PET-OMAD-S+D3(BJ) (machine-learned potential) predicts that ordered W₀.₅Mo₀.₅S₁.₇₅Se₀.₂₅ [P3m1, no. 156] ((0001) biaxial strain, ε_∥ = +1.5%, ε_⊥ = 0) has a lowest optical phonon at the zone centre (negative if imaginary) of 21.60 cm⁻¹.